Computed values

## Si dangling bond backed by two O and one Si near the SiO2/Si(111) interface, 1.4 Å into the amorphous SiO2 from interface 1, total charge 0, reaction: Si• + NH3 → Si-NH2 + H
DFT-r2SCAN results
remark: one path at one site in one model; the bonds that change differ from those named; the released atom ends up bonded, not free; only one step of a longer route, starting from an intermediate; only H's modes are counted; not checked against measurements
zero-point correction to the forward barrier (with hydrogen): -0.231 eV
zero-point correction to the forward barrier (with deuterium): -0.164 eV
zero-point correction to the reverse barrier (with hydrogen): -0.069 eV
zero-point correction to the reverse barrier (with deuterium): -0.049 eV

## a Si dangling bond (backed by three Si) near the interface of HfO2 on Si(001), 0.7 Å into the Si from interface 2, the lower (001) face of Si against HfO2, total charge 0, reaction: Si-F + H2O → Si-OH + HF
DFT-r2SCAN results
remark: one path at one site in one model; an end point may not be fully relaxed; more than one step, with one saddle converged; the path dips below its start; the path dips below its end; only H's modes are counted, with one too many at the saddle; not checked against measurements
zero-point correction to the forward barrier (with hydrogen): -0.092 eV
zero-point correction to the forward barrier (with deuterium): -0.065 eV
zero-point correction to the reverse barrier (with hydrogen): -0.045 eV
zero-point correction to the reverse barrier (with deuterium): -0.032 eV
zero-point correction to the reaction energy (with hydrogen): -0.047 eV
zero-point correction to the reaction energy (with deuterium): -0.033 eV

## Ga DB backed by three As atoms near the In0.5Ga0.5As(110)/Al2O3 interface, 1.2 Å into the In0.5Ga0.5As from interface 1, the upper (110) face of In0.5Ga0.5As against Al2O3, total charge 0, reaction: Ga-H + H′2 → Ga-H′ + HH′
DFT-r2SCAN results
remark: one path at one site in one model; only H's modes are counted, with one too many at the saddle; not checked against measurements
zero-point correction to the forward barrier (with hydrogen): 0.031 eV
zero-point correction to the forward barrier (with deuterium): 0.022 eV
zero-point correction to the reverse barrier (with hydrogen): 0.055 eV
zero-point correction to the reverse barrier (with deuterium): 0.039 eV
zero-point correction to the reaction energy (with hydrogen): -0.025 eV
zero-point correction to the reaction energy (with deuterium): -0.017 eV

## a regular Si-O bond near the interface of orthorhombic Hf0.5Zr0.5O2(100) on amorphous SiO2, 0.6 Å into the amorphous SiO2 from interface 1, total charge 0, reaction: Si-O + HCl → Si-Cl + H-O
DFT-r2SCAN results
remark: one path at one site in one model; only H's modes are counted, with one too many at the saddle; not checked against measurements
zero-point correction to the forward barrier (with hydrogen): 0.092 eV
zero-point correction to the forward barrier (with deuterium): 0.065 eV
zero-point correction to the reverse barrier (with hydrogen): -0.001 eV
zero-point correction to the reverse barrier (with deuterium): -0.001 eV
zero-point correction to the reaction energy (with hydrogen): 0.094 eV
zero-point correction to the reaction energy (with deuterium): 0.066 eV

## trivalent silicon defect (neighbors: 2 Ge + 1 Si) near the interface of Si-lattice-matched strained Si0.75Ge0.25(001) with a HfO2-on-SiO2 dielectric, 0.6 Å into the Si0.75Ge0.25 from interface 4, the lower (001) face of Si0.75Ge0.25 against SiO2, total charge -1, reaction: Si-H → bare Si + H in a nearby bond
DFT-r2SCAN results
remark: one path at one site in one model; the bonds that change differ from those named; only H's modes are counted; the same calculation in HSE06 missed its lab check
zero-point correction to the forward barrier (with hydrogen): -0.128 eV
zero-point correction to the forward barrier (with deuterium): -0.091 eV
zero-point correction to the reverse barrier (with hydrogen): -0.115 eV
zero-point correction to the reverse barrier (with deuterium): -0.081 eV
zero-point correction to the reaction energy (with hydrogen): -0.013 eV
zero-point correction to the reaction energy (with deuterium): -0.010 eV

## oxygen vacancy near the Al2SiO5/GaN(0001) interface, 1.1 Å into the amorphous Al2SiO5 from interface 2, the N face, (000-1), of GaN against Al2SiO5, total charge 0, reaction: among the atoms of the O vacancy + H2, a step that breaks Al-Si and H-H and forms Al-H, Al-H, Al-H, O-Si and Si-H
DFT-r2SCAN results
remark: one path at one site in one model; a more direct path may be much lower; only H's modes are counted, with one too many at the saddle; not checked against measurements
zero-point correction to the forward barrier (with hydrogen): 0.066 eV
zero-point correction to the forward barrier (with deuterium): 0.047 eV
zero-point correction to the reverse barrier (with hydrogen): -0.020 eV
zero-point correction to the reverse barrier (with deuterium): -0.014 eV
zero-point correction to the reaction energy (with hydrogen): 0.086 eV
zero-point correction to the reaction energy (with deuterium): 0.061 eV

## unsaturated bond on a Si atom bonded to three C atoms, close to the interface of SiO2 on 4H-SiC(11-20), 0.8 Å into the 4H-SiC from interface 1, total charge +1, reaction: Si-H + H on an anion → bare Si + H2
DFT-r2SCAN results
remark: one path at one site in one model; the H2 is bound to the site; only H's modes are counted; the same calculation in HSE06 missed its lab check
zero-point correction to the forward barrier (with hydrogen): -0.159 eV
zero-point correction to the forward barrier (with deuterium): -0.112 eV
zero-point correction to the reverse barrier (with hydrogen): -0.010 eV
zero-point correction to the reverse barrier (with deuterium): -0.007 eV
zero-point correction to the reaction energy (with hydrogen): -0.149 eV
zero-point correction to the reaction energy (with deuterium): -0.105 eV

## a Ge dangling bond (backed by three Ge) near the interface of GeO2 on Ge(001), 1.5 Å into the Ge from interface 2, total charge 0, reaction: Ge-H + H′2 → Ge-H′ + HH′
DFT-r2SCAN results
remark: one path at one site in one model; only H's modes are counted; not checked against measurements
zero-point correction to the forward barrier (with hydrogen): -0.024 eV
zero-point correction to the forward barrier (with deuterium): -0.017 eV
zero-point correction to the reverse barrier (with hydrogen): -0.019 eV
zero-point correction to the reverse barrier (with deuterium): -0.014 eV
zero-point correction to the reaction energy (with hydrogen): -0.004 eV
zero-point correction to the reaction energy (with deuterium): -0.003 eV

## N3≡Ga• dangling bond near the Si3N4/Al0.25Ga0.75N polar-face interfaces, 0.6 Å into the Al0.25Ga0.75N from interface 1, the metal face, (0001), of Al0.25Ga0.75N against Si3N4, total charge 0, reaction: Ga-H → bare Ga + H on a nearby anion
DFT-r2SCAN results
remark: one path at one site in one model; a route with other bond changes is lower; the products have a lower arrangement; only H's modes are counted; not checked against measurements
zero-point correction to the forward barrier (with hydrogen): -0.029 eV
zero-point correction to the forward barrier (with deuterium): -0.021 eV
zero-point correction to the reverse barrier (with hydrogen): -0.135 eV
zero-point correction to the reverse barrier (with deuterium): -0.096 eV
zero-point correction to the reaction energy (with hydrogen): 0.106 eV
zero-point correction to the reaction energy (with deuterium): 0.075 eV